Formula  Symmetry  Method  Density of states N(E) averaged over approximately EF ± 0.4 eV [states/eV per atom]
GaNi3CuZr  R3m  WC  0.718